Calculations on trigonal SnPb₂Se₂Te [P3̄m1, trigonal] with PBE (remark: doubtful: the gap is so narrow that the bands may be inverted) yield an effective mass of electrons of 0.11 m_0.
With PBE+D3(BJ), we obtain for trigonal In₂Ga₂Se₃Te [P3m1, trigonal] (remark: doubtful: the gap is so narrow that the bands may be inverted) an effective mass of electrons of 0.06 m_0.
With PBEsol, we obtain for rhombohedral gallium bromide Ga₄Br₇ [R3̄m, rhombohedral] (+1.5% biaxial strain in the (0001) plane, other dimensions held) an effective mass of electrons of 0.50 m_0.
Calculations on rhombohedral magnesium metasilicate [R32, rhombohedral] with LDA+U yield an effective mass of electrons of 0.38 m_0.